Stillinger-Weber (force field) gives Hg2SeTe in P3m1 (+0.75% uniaxial strain along [1-100]) a cell volume per atom of 31 Å^3/atom.
HSE06 gives YNiP in P6₃/mmc a calculated band-gap energy of 0.0 eV.
rVV10 predicts that HfIn₂N₂ in Pm has an E_f of -0.4 eV/atom.
optB88-vdW predicts that Pb₂TeBr₂ in R3̄m (lattice fixed to that of Pb₂TeI₂) has a wavenumber of the lowest-lying optical phonon at the Brillouin zone centre (negative if imaginary) of 31.43 cm-1.
PBEsol gives copper indium disulfide in R3m a length of lattice vector a of 3.886 angstrom, a c of 19.05 angstrom, a ρ of 4.849 g/cm³ and an average nearest-neighbour interatomic distance of 2.330 angstrom. In the lab, CuInS2 (chalcopyrite, I-42d) shows a density of 4.75 g/cm³.
HISS gives CsLiGeF₆ in P312 ((0001)-plane biaxial strain: +1.5%) a wavenumber of the lowest-lying optical phonon at the Brillouin zone centre (negative if imaginary) of 46.75 cm-1.
PBEsol+D3 predicts that Cd₂B in P3̄m1 has a calculated band-gap energy of 0.0 eV.
r²SCAN predicts that Mg₂AuZn₃ in R3̄m has a c-axis resistivity–mean free path product of 12.95 10⁻¹⁶ Ω m².